Task: estimate the r²SCAN result for Ca2RhIn8 in P4/mmm.
Answer: plasma frequency 4.86 eV, rms Fermi velocity 7.58 ×10⁵ m/s, resistivity times mean free path 16.8 ×10⁻¹⁶ Ω m², lowest plasma frequency 3.98 eV, highest plasma frequency 5.25 eV and resistivity times mean free path along best axis 14.8 ×10⁻¹⁶ Ω m²

Q: What does r²SCAN give for MoPt2Si3 in Pmc21?
A: The plasma frequency is 3.63 eV, the rms Fermi velocity is 6.47 ×10⁵ m/s, the resistivity times mean free path is 25.0 ×10⁻¹⁶ Ω m², the lowest plasma frequency is 2.55 eV, the highest plasma frequency is 4.20 eV and the resistivity times mean free path along best axis is 19.5 ×10⁻¹⁶ Ω m².